Simulation summary

According to r2SCAN meta-GGA, the CaO₆SnTi₂ (010) surface in Pmc2₁, orthorhombic has a specific surface energy of 0.96 J m⁻².
According to r2SCAN+rVV10, the AlCsTe₃ (120) surface in P2₁/c, monoclinic has a specific surface energy of 0.21 J m⁻².
According to r2SCAN meta-GGA, the (001) surface of Pb3TiO5 in Pmmn has a specific surface energy of 0.21 J m⁻².
According to r2SCAN meta-GGA, the (100) surface of Cu2Mo3Se4 in P-1 has a specific surface energy of 0.23 J m⁻².
At the r2SCAN+D4 level, the C₈F₁₂PtS₄ (111̄) surface in P2₁/c, monoclinic shows a specific surface energy of 0.09 J m⁻².
According to r2SCAN meta-GGA, the ordered Ba₀.₂Sr₀.₈O (101̄7) surface in R3̄m, rhombohedral has a specific surface energy of 0.66 J m⁻².
At the r2SCAN meta-GGA level, the GeSc₆Se₅ (131) surface in C2/m, monoclinic shows a specific surface energy of 0.60 J m⁻².
According to r2SCAN meta-GGA, the Cu₃O₆Ru (123̄2) surface in R3̄, rhombohedral has a specific surface energy of 0.74 J m⁻².
At the r2SCAN meta-GGA level, the Cu₂O₂Sr (100) surface in I4₁/amd, tetragonal (remark: may be polar) shows a specific surface energy of 0.95 J m⁻².
At the r2SCAN meta-GGA level, the AgSr₂Zn (111) surface in Amm2, orthorhombic shows a specific surface energy of 0.54 J m⁻².
At the r2SCAN meta-GGA level, the Pt₂YZn₉ (101) surface in I4₁/amd, tetragonal shows a specific surface energy of 1.26 J m⁻².
According to r2SCAN meta-GGA, the In₃Se₄ (0001) surface in R3̄m, rhombohedral has a specific surface energy of 0.04 J m⁻².